{"formula": "Fe₃N", "sg": "C222₁", "xc": "r2SCAN", "magnetic moment [μB/atom]": 0.0, "expt.": "Fe3N (ε, P6322): saturation moment per atom 1.49 μB (298 K)"}
{"formula": "Al₂Ni₅Fe(041) slab", "sg": "Pbam", "xc": "r2SCAN", "surface energy [J/m2]": 2.1}
{"formula": "IrTi₅(061) slab", "sg": "Cmmm", "xc": "r2SCAN", "surface energy [J/m2]": 2.2}
{"formula": "monoclinic Mo₃Eu₂O₁₂", "xc": "r2SCAN", "remark": "the magnetic order is undecided", "magnetic moment [μB/atom]": 0.7}
{"formula": "K2NiF4-type VSr₂O₄", "xc": "r2SCAN", "elongation of the equilibrium shape": 1, "flatness of the equilibrium shape": 1.27, "mean surface energy of the equilibrium shape [J/m²]": 0.943, "formation energy of a 5 nm particle [eV per atom]": -2.942, "sphericity of the equilibrium shape": 0.91}
{"formula": "In₂Mn₂Ge(010) slab", "sg": "P3̄m1", "xc": "r2SCAN", "work function [eV]": 4.1}
{"formula": "Ga₁₅BiTe₈Se₃₂(100) slab", "sg": "I4̄", "xc": "r2SCAN", "surface energy [J/m2]": 0.2}
{"formula": "AgBiF4", "sg": "I41/amd", "xc": "r2SCAN+rVV10", "calculated least direct gap [eV]": 3.39}
{"formula": "BaO", "sg": "F4̄3m", "xc": "HSE06", "calculated least direct gap [eV]": 4.86, "calculated band gap with spin-orbit coupling [eV]": 3.51, "expt.": "BaO (NaCl type, Fm-3m): smallest direct gap 3.98 eV (single crystal, 2 K, direct gap at X point); BaO (rocksalt, Fm-3m): band gap 4.0 eV"}
{"formula": "rock-salt MgS", "sg": "Fm-3m", "xc": "r2SCAN+rVV10", "density [g/cm³]": 2.69, "energy above competing phases [meV/atom]": -847, "cohesive energy [eV/atom]": 4.14, "expt.": "density 2.68 g/cm³ (cubic, 298 K), cohesive energy 4 eV per atom (from formation heats)"}
{"formula": "CuNiYSi₂", "sg": "I4̄m2", "xc": "r2SCAN", "formation energy [eV/atom]": -0.7}
{"formula": "CdAg₂GeTe₂Se₂(100) slab", "sg": "C2", "xc": "r2SCAN", "remark": "may be polar", "surface energy [J/m2]": 0.7}
{"formula": "Hf₅N₄(101̄4) slab", "sg": "R3̄m", "xc": "r2SCAN", "surface energy [J/m2]": 2.1}
{"formula": "Sc2Fe3Al", "sg": "P63/mmc", "case": "(0001) surface", "xc": "r2SCAN", "adsorption energy of whole H2O in r2SCAN [eV]": -1.02}
{"formula": "Ga7Sn8WF40", "sg": "P-1", "xc": "r2SCAN", "formation energy [eV/atom]": -2.6}
{"formula": "IrV₆Si(311) slab", "sg": "F4₁32", "xc": "r2SCAN", "surface energy [J/m2]": 3.0}